First-principles data

When AsBi$_{2}$Te(10$\bar{1}$0) surface (R$\bar{3}$m, No. 166) (film 6.5 angstroms in thickness) is calculated with r2SCAN meta-GGA (remark: doubtful), the density of electronic states g(E) within roughly 0.2 eV on either side of the Fermi level is 0.425 states/eV per atom.
We ran BEEF-vdW on Fe2IrRh6 (C2/m) and found that its density of electronic states g(E) within roughly 0.2 eV on either side of the Fermi level is 1.244 states/eV per atom, its DOS spin polarization near E$_{F}$ is 21.05 % and its maximum local spin moment is 2.723 μ_B.
When CoRuSi$_{2}$ (P2$_{1}$, No. 4) is calculated with r2SCAN meta-GGA, the density of electronic states g(E) within roughly 0.2 eV on either side of the Fermi level is 0.102 states/eV per atom, the DOS spin polarization near E$_{F}$ is 25.47 % and the maximum local spin moment is 0.983 μ_B.
When a sheet of Hf2VSnS8 (P2/m) (2 layers) is calculated with rVV10, the density of electronic states g(E) within roughly 0.2 eV on either side of the Fermi level is 0.302 states/eV per atom, the DOS spin polarization near E$_{F}$ is 97.27 % and the maximum local spin moment is 1.016 μ_B.
When the (100) surface of La3B4 (Immm) (4.8 Å film) is calculated with DFT (PBEsol), the density of electronic states g(E) within roughly 0.2 eV on either side of the Fermi level is 0.655 states/eV per atom.
When SSb$_{2}$Y$_{3}$(10$\bar{1}$0) surface (P$\bar{3}$m1, No. 164) (film 14.4 angstroms in thickness) is calculated with r2SCAN meta-GGA (remark: doubtful), the density of electronic states g(E) within roughly 0.2 eV on either side of the Fermi level is 0.411 states/eV per atom.
When BaP$_{2}$Zr(11$\bar{2}$0) surface (R$\bar{3}$m, No. 166) (film 5.9 angstroms in thickness) is calculated with TM, the density of electronic states g(E) within roughly 0.2 eV on either side of the Fermi level is 0.568 states/eV per atom.
When GeNi(001) surface (P4/nmm, No. 129) (film 14.4 angstroms in thickness) is calculated with r2SCAN+rVV10 (remark: doubtful), the density of electronic states g(E) within roughly 0.2 eV on either side of the Fermi level is 0.478 states/eV per atom.
We ran r2SCAN meta-GGA on B$_{4}$Co$_{2}$Ta(001) surface (Immm, No. 71) (film 6.2 angstroms in thickness) and found that its density of electronic states g(E) within roughly 0.2 eV on either side of the Fermi level is 0.646 states/eV per atom.
We ran r2SCAN meta-GGA on CoMnRhZn (F$\bar{4}$3m, No. 216) and found that its density of electronic states g(E) within roughly 0.2 eV on either side of the Fermi level is 0.919 states/eV per atom, its avg. Fermi velocity v$_{F}$ is 2.370 10⁵ m/s, its DOS spin polarization near E$_{F}$ is -49.65 % and its maximum local spin moment is 3.638 μ_B.
We ran r2SCAN meta-GGA on AgAl$_{3}$(100) surface (P4/nmm, No. 129) (film 10.1 angstroms in thickness) and found that its density of electronic states g(E) within roughly 0.2 eV on either side of the Fermi level is 0.379 states/eV per atom.
When the (11-20) surface of Co4NiCu (P3m1) (6.1 Å film) is calculated with HSE06 hybrid DFT (remark: doubtful: the run may have ended in a false, metastable or unconverged electronic or spin state), the density of electronic states g(E) within roughly 0.2 eV on either side of the Fermi level is 0.195 states/eV per atom, the DOS spin polarization near E$_{F}$ is 30.74 % and the maximum local spin moment is 2.106 μ_B.
When BaPdCuSb2 (P4/nmm) is calculated with r2SCAN+SOC (remark: doubtful), the density of electronic states g(E) within roughly 0.2 eV on either side of the Fermi level is 0.352 states/eV per atom.
When the (001) surface of AuO (C2/c) (10.2 Å film) is calculated with DFT-LDA, the density of electronic states g(E) within roughly 0.2 eV on either side of the Fermi level is 0.736 states/eV per atom.
When AuLaZn$_{2}$ (Cmcm, No. 63) is calculated with BEEF-vdW, the density of electronic states g(E) within roughly 0.2 eV on either side of the Fermi level is 0.652 states/eV per atom.
When GeMoSi(100) surface (P4/nmm, No. 129) (film 13.6 angstroms in thickness) is calculated with DFT (PBEsol), the density of electronic states g(E) within roughly 0.2 eV on either side of the Fermi level is 0.276 states/eV per atom.
When CuPd$_{2}$Ta(110) surface (P4/mmm, No. 123) (film 10.0 angstroms in thickness) is calculated with r2SCAN meta-GGA, the density of electronic states g(E) within roughly 0.2 eV on either side of the Fermi level is 0.602 states/eV per atom.
We ran DFT-LDA on Ba$_{2}$MoO$_{4}$(001) surface (I4/mmm, No. 139) (film 6.7 angstroms in thickness) and found that its density of electronic states g(E) within roughly 0.2 eV on either side of the Fermi level is 0.548 states/eV per atom.
When P$_{2}$Ru$_{3}$Ti(010) surface (Pmc2$_{1}$, No. 26) (film 13.6 angstroms in thickness) is calculated with vdW-DF3-opt2, the density of electronic states g(E) within roughly 0.2 eV on either side of the Fermi level is 0.506 states/eV per atom.
When a thin (100)-oriented layer of MnScSi (ca. 8 Å thick, in the ordered crystal's own setting) is calculated with rVV10, the density of electronic states g(E) within roughly 0.2 eV on either side of the Fermi level is 0.974 states/eV per atom, the DOS spin polarization near E$_{F}$ is -6.30 % and the maximum local spin moment is 2.408 μ_B.
When the (001) surface of Rh4InSn6 (I-42m) (14.5 Å film) is calculated with MS1 (remark: doubtful), the density of electronic states g(E) within roughly 0.2 eV on either side of the Fermi level is 0.363 states/eV per atom.
When a thin (001)-oriented layer of AlIrMo (~11 Å thick ({10-10} of the parent hexagonal lattice)) is calculated with DFT (PBEsol), the density of electronic states g(E) within roughly 0.2 eV on either side of the Fermi level is 0.548 states/eV per atom.
When PtTi$_{2}$(100) surface (I4/mmm, No. 139) (film 11.0 angstroms in thickness) is calculated with HSE06 hybrid DFT, the density of electronic states g(E) within roughly 0.2 eV on either side of the Fermi level is 0.503 states/eV per atom.
We ran DFT-LDA on the (100) surface of YGe3 (Cmcm) (10.0 Å film) and found that its density of electronic states g(E) within roughly 0.2 eV on either side of the Fermi level is 0.624 states/eV per atom.